P2S3 (P21/c) was studied in r2SCAN+rVV10, where its bulk modulus B0 equals 20 GPa.

CaScTi(PO₄)₃ (R3c, No. 161) was studied in r2SCAN+U, where its bulk modulus B0 equals 126 GPa.

Within DFT (r2SCAN), intermetallic TaRuPd₂ (I4/mmm, No. 139) is found to have a bulk modulus B0 of 245 GPa.

BaBi₃Fe₃TiO₁₂ (P1, No. 1) was studied in DFT (r2SCAN), where its bulk modulus B0 equals 79 GPa.

Within r2SCAN+rVV10, minrecordite CaZn(CO₃)₂ is found to have a bulk modulus B0 of 110 GPa.

Within r2SCAN+rVV10, Ag₁₆Zn₈Sn₇VTe₈S₂₄ (Cm, No. 8) is found to have a bulk modulus B0 of 59 GPa.

intermetallic ScPd₆Sn (Fm3̄m, No. 225) was studied in DFT (r2SCAN), where its bulk modulus B0 equals 165 GPa.

TlI7 (P-1) was studied in r2SCAN+rVV10, where its bulk modulus B0 equals 12 GPa.

ScCo₂Ge (scandium cobalt germanide) (Fm3̄m, No. 225) was studied in DFT (r2SCAN), where its bulk modulus B0 equals 146 GPa.

Sc₃Sb₂S (Immm, No. 71) was studied in DFT (r2SCAN), where its bulk modulus B0 equals 78 GPa.

RhH2 (Fm-3m) was studied in DFT (r2SCAN), where its bulk modulus B0 equals 204 GPa.

Within r2SCAN+U, AgTaWO₆ (silver tantalum tungsten oxide) (R3, No. 146) is found to have a bulk modulus B0 of 141 GPa.